Simulation summary

intermetallic Nb3Mo3CuAl (space group R3, #146), Pt atom occupying a Cu lattice site, 1/4 substitution / HSE06 / DOS within ~0.4 eV of E_F 0.738 states/eV per atom
C15 TiCo2, Ga atom occupying a Co lattice site, Ga doping level: 25% / r2SCAN (remark: doubtful: the average over energy may be far from the value at the Fermi level itself, and can even change the other way) / DOS within ~0.4 eV of E_F 1.151 states/eV per atom